Computed values

Crystal & Symmetry & System & Functional & Result \\
\hline
PtSTe & Pm & Se substituting for S (site 3 of 4), 1 in 16 & r²SCAN+D3(BJ) & unit cell dimension a 6.565 Å; lattice constant b 3.790 Å; lattice parameter c 10.60 Å; average distance from the dopant site to its 3 nearest neighbors 2.540 Å; change in average atomic volume 0.131 % \\
Co3Ni5Cu2 & P3m1, trigonal & iron at the cobalt position (site 3 of 3), 16.7% Fe & r2SCAN & unit cell dimension a 2.474 Å; lattice parameter c 20.43 Å; average distance from the dopant site to its 12 nearest neighbors 2.505 Å; change in average atomic volume 0.468 % \\
Y3ScIr4 & P4/mmm, tetragonal & - & r2SCAN & unit cell dimension a 3.304 Å; lattice parameter c 13.95 Å \\
MgAl2B6 & P6/mmm, hexagonal & - & r2SCAN & unit cell dimension a 5.234 Å; lattice parameter c 3.285 Å; density 3.049 g/cm3; average nearest-neighbour interatomic distance 1.948 Å; shortest interatomic distance d_min 1.725 Å \\
In2Al3As5 & Cm & - & r2SCAN & unit cell dimension a 13.69 Å; lattice constant b 4.131 Å; lattice parameter c 10.13 Å \\
Ta2Ru3IrAl2 & P4mm, tetragonal & - & r2SCAN & unit cell dimension a 3.071 Å; lattice parameter c 12.36 Å \\
VCo2NiSi5 & P3m1, trigonal & arsenic at the silicon position (site 1 of 5), 1 in 20 & r2SCAN & unit cell dimension a 3.769 Å; lattice parameter c 9.464 Å; average distance from the dopant site to its 10 nearest neighbors 2.579 Å; change in average atomic volume 0.807 % \\
CV2 & P-3m1, trigonal & germanium at the carbon position, 1 in 9 & r2SCAN & unit cell dimension a 2.930 Å; lattice parameter c 4.534 Å; average distance from the dopant site to its 6 nearest neighbors 2.268 Å; change in average atomic volume 4.472 % \\
cotunnite hafnium(IV) oxide & Pnma, orthorhombic & cadmium at the hafnium position, 1 in 8 & r2SCAN & unit cell dimension a 5.576 Å; lattice constant b 3.334 Å; lattice parameter c 6.539 Å; average distance from the dopant site to its 9 nearest neighbors 2.401 Å; change in average atomic volume 2.257 % \\
CdZnGeO4 & I212121, orthorhombic & tin at the germanium position, 1 in 4 & r2SCAN & unit cell dimension a 6.960 Å; lattice constant b 7.160 Å; lattice parameter c 7.547 Å; average distance from the dopant site to its 4 nearest neighbors 1.964 Å; change in average atomic volume 2.030 % \\
CrFe2Al & P4/mmm, tetragonal & - & PBEsol & unit cell dimension a 2.762 Å; lattice parameter c 5.720 Å \\
LiHZnCO4 & Pmn21, orthorhombic & - & HSE06 & unit cell dimension a 3.355 Å; lattice constant b 5.310 Å; lattice parameter c 9.516 Å \\